[r2SCAN] WSi₂ (I4/mmm, No. 139), free-standing [110] NW (diameter 0.58 nm), 9-atom W₃Si₆ repeat unit, axial transport at 300 K (remark: not checked against measurements; partly reconstructed from the ideal cut; magnetic here, unlike the bulk, perhaps spuriously): ballistic conductance at E − E_F = -0.2 eV = 2.53 G₀, ballistic conductance at E − E_F = -0.1 eV = 2.94 G₀, ballistic conductance at E − E_F = +0.1 eV = 3.80 G₀, ballistic conductance at E − E_F = +0.2 eV = 3.06 G₀
[RPBE on rescaled r2SCAN geometries] NbSi2 (P6222), free-standing 0.65 nm diameter [0001] nanowire, 15 atoms per repeat, as Nb5Si10, 300 K, current along the wire (remark: not checked against measurements; partly reconstructed from the ideal cut): ballistic conductance = 2.83 G₀, area-specific ballistic conductance G_bal/A = 0.647 ×10¹⁵ S/m², ballistic conductance per unit area relative to bulk = 1.90, bulk-normalized conductivity (CRTA, same τ as bulk) = 1.55
[PBEsol on rescaled r2SCAN geometries] W (Im3̄m, No. 229), free-standing [110] NW (diameter 1.28 nm), 36-atom repeat unit, axial transport at 300 K (remark: not checked against measurements; the k-mesh may miscount a channel): ballistic conductance at E − E_F = -0.2 eV = 7.94 G₀, ballistic conductance at E − E_F = -0.1 eV = 9.04 G₀, ballistic conductance at E − E_F = +0.1 eV = 6.37 G₀, ballistic conductance at E − E_F = +0.2 eV = 6.38 G₀
[RPBE on rescaled r2SCAN geometries] WC (P-6m2), free-standing 1.06 nm diameter [0001] nanowire, 24 atoms per repeat, as W12C12, 300 K, current along the wire (remark: not checked against measurements; functionals differ widely on its moments): ballistic conductance = 8.63 G₀, area-specific ballistic conductance G_bal/A = 0.747 ×10¹⁵ S/m², ballistic conductance per unit area relative to bulk = 3.26, bulk-normalized conductivity (CRTA, same τ as bulk) = 2.26, proportion of the ballistic conductance G_bal in the spin channel with the higher transmission = 50 %
[PBEsol on rescaled r2SCAN geometries] Mo (Im3̄m, No. 229), free-standing [100] NW (diameter 0.75 nm), 9-atom repeat unit, axial transport at 300 K (remark: not checked against measurements; functionals differ widely on its moments): ballistic conductance = 14.8 G₀, area-specific ballistic conductance G_bal/A = 2.61 ×10¹⁵ S/m², ballistic conductance per unit area relative to bulk = 1.99, bulk-normalized conductivity (CRTA, same τ as bulk) = 1.42
[PBEsol on rescaled r2SCAN geometries] NbP (I41md), free-standing 0.78 nm diameter [100] nanowire, 10 atoms per repeat, as Nb5P5, 300 K, current along the wire (remark: not checked against measurements): ballistic conductance at E − E_F = -0.2 eV = 4.46 G₀, ballistic conductance at E − E_F = -0.1 eV = 2.72 G₀, ballistic conductance at E − E_F = +0.1 eV = 3.98 G₀, ballistic conductance at E − E_F = +0.2 eV = 3.99 G₀
[RPBE on rescaled PBEsol geometries] Co (Fm3̄m, No. 225), free-standing [100] NW (diameter 0.59 nm), 9-atom repeat unit, axial transport at 300 K (remark: not checked against measurements): ballistic conductance at E − E_F = -0.2 eV = 5.92 G₀, ballistic conductance at E − E_F = -0.1 eV = 5.96 G₀, ballistic conductance at E − E_F = +0.1 eV = 7.41 G₀, ballistic conductance at E − E_F = +0.2 eV = 7.94 G₀
[PBEsol + non-self-consistent spin-orbit coupling on rescaled r2SCAN geometries] MoP (P-6m2), free-standing 0.76 nm diameter [0001] nanowire, 10 atoms per repeat, as Mo5P5, 300 K, current along the wire (remark: not checked against measurements; functionals differ widely on its moments; run without spin, though it may be magnetic): ballistic conductance at E − E_F = -0.2 eV = 3.85 G₀, ballistic conductance at E − E_F = -0.1 eV = 3.48 G₀, ballistic conductance at E − E_F = +0.1 eV = 2.48 G₀, ballistic conductance at E − E_F = +0.2 eV = 2.56 G₀
[RPBE on rescaled r2SCAN geometries] ScAl₃ (Pm3̄m, No. 221), free-standing [111] NW (diameter 0.46 nm), 7-atom Al₅Sc₂ repeat unit, axial transport at 300 K (remark: not checked against measurements; partly reconstructed from the ideal cut; its moments gain little, and may vanish with more k-points): ballistic conductance = 1.39 G₀, area-specific ballistic conductance G_bal/A = 0.623 ×10¹⁵ S/m², ballistic conductance per unit area relative to bulk = 1.16, bulk-normalized conductivity (CRTA, same τ as bulk) = 0.528
[PBEsol on rescaled r2SCAN geometries] RuSi (Pm3̄m, No. 221), free-standing [100] NW (diameter 0.47 nm), 4-atom Ru₂Si₂ repeat unit, axial transport at 300 K (remark: not checked against measurements): ballistic conductance at E − E_F = -0.2 eV = 3.55 G₀, ballistic conductance at E − E_F = -0.1 eV = 3.23 G₀, ballistic conductance at E − E_F = +0.1 eV = 3.08 G₀, ballistic conductance at E − E_F = +0.2 eV = 3.76 G₀
[PBEsol on rescaled r2SCAN geometries] Nb (Im3̄m, No. 229), free-standing [110] NW (diameter 0.45 nm), 4-atom repeat unit, axial transport at 300 K (remark: not checked against measurements; the k-mesh may miscount a channel; run without spin, though it may be magnetic): ballistic conductance at E − E_F = -0.2 eV = 5.58 G₀, ballistic conductance at E − E_F = -0.1 eV = 5.91 G₀, ballistic conductance at E − E_F = +0.1 eV = 4.26 G₀, ballistic conductance at E − E_F = +0.2 eV = 3.91 G₀
[RPBE on rescaled r2SCAN geometries] RhSi (Pnma, No. 62), free-standing [010] NW (diameter 0.47 nm), 4-atom Rh₂Si₂ repeat unit, axial transport at 300 K (remark: not checked against measurements; very sensitive to the Fermi level): ballistic conductance = 1.66 G₀, area-specific ballistic conductance G_bal/A = 0.711 ×10¹⁵ S/m², ballistic conductance per unit area relative to bulk = 1.95, bulk-normalized conductivity (CRTA, same τ as bulk) = 1.54
[RPBE on rescaled r2SCAN geometries] NiSi (Pnma, No. 62), free-standing [010] NW (diameter 0.6 nm), 8-atom Ni₄Si₄ repeat unit, axial transport at 300 K (remark: not checked against measurements): ballistic conductance = 3.87 G₀, area-specific ballistic conductance G_bal/A = 1.02 ×10¹⁵ S/m², ballistic conductance per unit area relative to bulk = 1.81, bulk-normalized conductivity (CRTA, same τ as bulk) = 0.927
[PBEsol on rescaled r2SCAN geometries] Ta (Im3̄m, No. 229), free-standing [111] NW (diameter 0.49 nm), 3-atom repeat unit, axial transport at 300 K (remark: not checked against measurements; functionals differ widely on its moments): ballistic conductance = 3.25 G₀, area-specific ballistic conductance G_bal/A = 1.35 ×10¹⁵ S/m², ballistic conductance per unit area relative to bulk = 0.749, bulk-normalized conductivity (CRTA, same τ as bulk) = 0.713, majority-spin ballistic conductance fraction G_maj/(G_maj + G_min) = 53 %
[RPBE on rescaled r2SCAN geometries] Ru (P6₃/mmc, No. 194), free-standing [21̄1̄0] NW (diameter 0.62 nm), 6-atom repeat unit, axial transport at 300 K (remark: not checked against measurements; functionals differ widely on its moments): ballistic conductance at E − E_F = -0.2 eV = 6.34 G₀, ballistic conductance at E − E_F = -0.1 eV = 4.92 G₀, ballistic conductance at E − E_F = +0.1 eV = 4.69 G₀, ballistic conductance at E − E_F = +0.2 eV = 4.72 G₀
[r2SCAN] Ir (Fm-3m), free-standing 0.57 nm diameter [111] nanowire, 12 atoms per repeat, 300 K, current along the wire (remark: not checked against measurements; magnetic here, unlike the bulk, perhaps spuriously; functionals differ widely on its moments): ballistic conductance = 2.13 G₀, area-specific ballistic conductance G_bal/A = 0.644 ×10¹⁵ S/m², ballistic conductance per unit area relative to bulk = 0.341, bulk-normalized conductivity (CRTA, same τ as bulk) = 0.105, majority-spin ballistic conductance fraction G_maj/(G_maj + G_min) = 48 %
[r2SCAN] Al (Fm3̄m, No. 225), free-standing [110] NW (diameter 1.98 nm), 55-atom repeat unit, axial transport at 300 K (remark: not checked against measurements): ballistic conductance = 36.2 G₀, area-specific ballistic conductance G_bal/A = 0.907 ×10¹⁵ S/m², ballistic conductance per unit area relative to bulk = 0.660, bulk-normalized conductivity (CRTA, same τ as bulk) = 0.385
[PBEsol on rescaled r2SCAN geometries] AlPt (P2₁3, No. 198), free-standing [100] NW (diameter 0.48 nm), 6-atom Al₃Pt₃ repeat unit, axial transport at 300 K (remark: not checked against measurements; partly reconstructed from the ideal cut): ballistic conductance = 3.00 G₀, area-specific ballistic conductance G_bal/A = 1.31 ×10¹⁵ S/m², ballistic conductance per unit area relative to bulk = 6.27, bulk-normalized conductivity (CRTA, same τ as bulk) = 10.7
[r2SCAN] AlRh (Pm3̄m, No. 221), free-standing [110] NW (diameter 0.98 nm), 24-atom Al₁₂Rh₁₂ repeat unit, axial transport at 300 K (remark: not checked against measurements): ballistic conductance = 5.73 G₀, area-specific ballistic conductance G_bal/A = 0.590 ×10¹⁵ S/m², ballistic conductance per unit area relative to bulk = 1.43, bulk-normalized conductivity (CRTA, same τ as bulk) = 1.15
[RPBE on rescaled r2SCAN geometries] PtSi (Pnma, No. 62), free-standing [010] NW (diameter 0.57 nm), 6-atom Pt₃Si₃ repeat unit, axial transport at 300 K (remark: not checked against measurements; run without spin, though it may be magnetic): ballistic conductance = 2.98 G₀, area-specific ballistic conductance G_bal/A = 0.900 ×10¹⁵ S/m², ballistic conductance per unit area relative to bulk = 2.12, bulk-normalized conductivity (CRTA, same τ as bulk) = 1.64
[RPBE on rescaled r2SCAN geometries] IrSi (Pnma, No. 62), free-standing [010] NW (diameter 0.58 nm), 6-atom Ir₃Si₃ repeat unit, axial transport at 300 K (remark: not checked against measurements; its moments gain little, and may vanish with more k-points): ballistic conductance at E − E_F = -0.2 eV = 2.43 G₀, ballistic conductance at E − E_F = -0.1 eV = 2.38 G₀, ballistic conductance at E − E_F = +0.1 eV = 1.96 G₀, ballistic conductance at E − E_F = +0.2 eV = 2.29 G₀
[PBEsol] AlCo (Pm3̄m, No. 221), free-standing [111] NW (diameter 1.06 nm), 38-atom Al₁₉Co₁₉ repeat unit, axial transport at 300 K (remark: not checked against measurements): ballistic conductance = 5.95 G₀, area-specific ballistic conductance G_bal/A = 0.527 ×10¹⁵ S/m², ballistic conductance per unit area relative to bulk = 1.20, bulk-normalized conductivity (CRTA, same τ as bulk) = 0.652, majority-spin ballistic conductance fraction G_maj/(G_maj + G_min) = 39 %
[PBEsol on rescaled r2SCAN geometries] AlNi (Pm3̄m, No. 221), free-standing [111] NW (diameter 1.49 nm), 74-atom Al₃₇Ni₃₇ repeat unit, axial transport at 300 K (remark: not checked against measurements): ballistic conductance = 20.6 G₀, area-specific ballistic conductance G_bal/A = 0.913 ×10¹⁵ S/m², ballistic conductance per unit area relative to bulk = 0.842, bulk-normalized conductivity (CRTA, same τ as bulk) = 0.583
[PBEsol on rescaled r2SCAN geometries] TaN (P6̄m2, No. 187), free-standing [0001] NW (diameter 1.07 nm), 24-atom Ta₁₂N₁₂ repeat unit, axial transport at 300 K (remark: not checked against measurements; functionals differ widely on its moments): ballistic conductance at E − E_F = -0.2 eV = 8.81 G₀, ballistic conductance at E − E_F = -0.1 eV = 9.67 G₀, ballistic conductance at E − E_F = +0.1 eV = 9.55 G₀, ballistic conductance at E − E_F = +0.2 eV = 8.59 G₀
[PBEsol + non-self-consistent spin-orbit coupling on rescaled r2SCAN geometries] TaP (I41md), free-standing 0.6 nm diameter [100] nanowire, 6 atoms per repeat, as Ta3P3, 300 K, current along the wire (remark: not checked against measurements): ballistic conductance = 3.58 G₀, area-specific ballistic conductance G_bal/A = 0.987 ×10¹⁵ S/m², ballistic conductance per unit area relative to bulk = 27.6, bulk-normalized conductivity (CRTA, same τ as bulk) = 33.8
[r2SCAN] Os (P63/mmc), free-standing 1.53 nm diameter [2-1-10] nanowire, 36 atoms per repeat, 300 K, current along the wire (remark: not checked against measurements): ballistic conductance = 33.7 G₀, area-specific ballistic conductance G_bal/A = 1.42 ×10¹⁵ S/m², ballistic conductance per unit area relative to bulk = 1.21, bulk-normalized conductivity (CRTA, same τ as bulk) = 0.824
[r2SCAN] NbAs (I4₁md, No. 109), free-standing [100] NW (diameter 1.02 nm), 16-atom Nb₈As₈ repeat unit, axial transport at 300 K (remark: not checked against measurements; partly reconstructed from the ideal cut; magnetic here, unlike the bulk, perhaps spuriously): ballistic conductance at E − E_F = -0.2 eV = 3.15 G₀, ballistic conductance at E − E_F = -0.1 eV = 2.36 G₀, ballistic conductance at E − E_F = +0.1 eV = 3.60 G₀, ballistic conductance at E − E_F = +0.2 eV = 3.79 G₀
[PBEsol on rescaled r2SCAN geometries] TiSi₂ (Fddd, No. 70), free-standing [010] NW (diameter 0.57 nm), bulk lattice parameters ordered a < b < c, periodic unit Ti₅Si₁₀ with 15 atoms, at 300 K, I ∥ wire axis (remark: not checked against measurements; partly reconstructed from the ideal cut; gapped, so only thermal carriers conduct and the value is very unsure): ballistic conductance = 0.0349 G₀, area-specific ballistic conductance G_bal/A = 0.0107 ×10¹⁵ S/m², ballistic conductance per unit area relative to bulk = 0.0179, bulk-normalized conductivity (CRTA, same τ as bulk) = 0.0045
[PBEsol on rescaled r2SCAN geometries] TiAl₃ (I4/mmm, No. 139), free-standing [100] NW (diameter 0.79 nm), D022 structure, 12 atoms per repeat, as Al9Ti3, 300 K, current along the wire (remark: not checked against measurements): ballistic conductance = 2.66 G₀, area-specific ballistic conductance G_bal/A = 0.421 ×10¹⁵ S/m², ballistic conductance per unit area relative to bulk = 0.766, bulk-normalized conductivity (CRTA, same τ as bulk) = 0.256, majority-spin ballistic conductance fraction G_maj/(G_maj + G_min) = 60 %
[PBEsol + non-self-consistent spin-orbit coupling on rescaled r2SCAN geometries] MoSi₂ (I4/mmm, No. 139), free-standing [100] NW (diameter 1.06 nm), 21-atom Mo₇Si₁₄ repeat unit, axial transport at 300 K (remark: not checked against measurements; functionals differ widely on its moments; its moments gain little, and may vanish with more k-points): ballistic conductance at E − E_F = -0.2 eV = 7.41 G₀, ballistic conductance at E − E_F = -0.1 eV = 7.39 G₀, ballistic conductance at E − E_F = +0.1 eV = 5.41 G₀, ballistic conductance at E − E_F = +0.2 eV = 5.66 G₀
[RPBE on rescaled r2SCAN geometries] Al₂Cu (I4/mcm, No. 140), free-standing [110] NW (diameter 0.95 nm), 42-atom Al₂₈Cu₁₄ repeat unit, axial transport at 300 K (remark: not checked against measurements): ballistic conductance = 3.46 G₀, area-specific ballistic conductance G_bal/A = 0.362 ×10¹⁵ S/m², ballistic conductance per unit area relative to bulk = 0.410, bulk-normalized conductivity (CRTA, same τ as bulk) = 0.173
[PBEsol on rescaled r2SCAN geometries] CoSi (P2₁3, No. 198), free-standing [111] NW (diameter 0.59 nm), 20-atom Co₁₀Si₁₀ repeat unit, axial transport at 300 K (remark: not checked against measurements; a lower magnetic state may have been missed): ballistic conductance = 1.52 G₀, area-specific ballistic conductance G_bal/A = 0.424 ×10¹⁵ S/m², ballistic conductance per unit area relative to bulk = 5.44, bulk-normalized conductivity (CRTA, same τ as bulk) = 4.41, majority-spin ballistic conductance fraction G_maj/(G_maj + G_min) = 6.0 %